Crystal & System & Method & Remark & Segregation energy at the most stable site, relative to the most stable site in bulk Cu (negative = bound) [eV] \\
\hline
P at the Σ9 (221)[1-10] symmetric tilt grain boundary in fcc Cu & 1.3 solute atoms per nm² & DFT-PBEsol & the same calculation in r2SCAN missed its lab check & -0.58 \\